Task: estimate the r2SCAN+rVV10 with HSE06 band edges result for V_Se in Ag₂CdSiTeSe₃ (Cm) (site 2a at 0.85 0 0.7, in the growth that favours it most).
Answer: formation energy with Fermi level in mid gap 1.30 eV

Task: estimate the r²SCAN result for a (010) slab of Ca₂Cu₂Al₃ (C2/m) (Ca₂Cu₂Al₃ termination above Ca₂Cu₂Al₃).
Answer: outer atoms move out from slab middle (Ca) 0.23 Å, outer atoms move out from slab middle (Cu) -0.14 Å and outer atoms move out from slab middle (Al) -0.03 Å

Task: estimate the r²SCAN result for a (111) slab of antiferroelectric NaCN (N termination above Na).
Answer: tensile surface stress averaged over directions 0.0 N/m

Q: What does r2SCAN+rVV10 give for a (001) slab of HgCdTe₂ (P4̄m2) (half a layer of Hg termination above Te, from the bulk band edges)?
A: The electron affinity is 4.82 eV.

Q: What does r2SCAN with HSE06 band edges give for Sn_In in spinel ZnIn₂O₄ (in the growth that favours it most) (remark: Its formation energy is below zero at every Fermi level, so either the crystal takes up this defect in bulk, or a competing phase that would limit it isn't listed)?
A: The formation energy with Fermi level in mid gap is -1.65 eV.

Q: What does HSE06 give for a random solid solution of Cu₀.₉Ag₀.₁AlO₂ (R3̄m)?
A: The calculated band gap is 3.36 eV.

Task: estimate the PBE0 result for the (N_O–Hf_La) defect complex in hexagonal La₂O₃ (P3̄m1) (remark: the host may rearrange around Hf_La–N_O(+6); Hf_La–N_O(+6) may not be converged; Hf_La–N_O(+5) may not be converged).
Answer: transition level above valence band (+6/+5) 1.52 eV

Q: What does r²SCAN give for a self-localized hole in BaGaF₅ (P2₁2₁2₁)?
A: The trapping energy is 1.90 eV, the level above valence band is 4.77 eV and the distortion energy is 2.87 eV.

Task: estimate the r²SCAN result for neutral V_Sn in Zr₅Sn₃ (P6₃/mcm) (Sn-rich).
Answer: defect formation energy 4.03 eV

Q: What does r2SCAN+rVV10 with HSE06 band edges give for Hᵢ in Cu₂Al₂Te₃S (C2) (in the growth that favours it most)?
A: The formation energy with Fermi level at valence band top (charge +1) is 1.19 eV, the formation energy with Fermi level at valence band top (charge 0) is 2.02 eV and the formation energy with Fermi level at valence band top (charge -1) is 2.30 eV.

Task: estimate the HSE06 result for Cr_Mg in Li₄Ca₂MgSi₂N₆ (C2/m) (remark: further charges may be stable).
Answer: transition level above valence band (+3/+1) 0.14 eV, transition level below conduction band (+3/+1) 4.45 eV, transition level above valence band (+1/0) 1.16 eV, transition level below conduction band (+1/0) 3.43 eV, transition level above valence band (0/-1) 4.58 eV and transition level below conduction band (0/-1) 0.01 eV

Q: What does r²SCAN give for neutral V_Co in Fe₃Co (P4/mmm) (Co-rich)?
A: The defect formation energy is 2.71 eV.

Task: estimate the HSE06 result for SrMgSbBr (R3̄m).
Answer: calculated layer band gap 2.13 eV

Task: estimate the r2SCAN with HSE06 band edges result for Li_Zn in Mg₅ZnO₆ (C2/m) (in the growth that favours it most) (remark: further charges may be stable).
Answer: formation energy with Fermi level at valence band top (charge 0) 1.19 eV and formation energy with Fermi level at valence band top (charge -1) 1.94 eV

Q: What does r2SCAN+rVV10 with HSE06 band edges give for Hᵢ in TlBiTe₂ (R3̄m)?
A: The transition level above valence band (+1/-1) is 0.50 eV and the transition level below conduction band (+1/-1) is 0.17 eV.

Task: estimate the r²SCAN result for a (100) slab of La₂Pt₄CuSi₃ (P4̄m2) (LaPt₂CuSi termination above LaPt₂Si₂ and, on the other side, LaPt₂Si₂ termination above LaPt₂CuSi).
Answer: mean surface energy 1.32 J/m² and mean tensile surface stress averaged over directions 1.6 N/m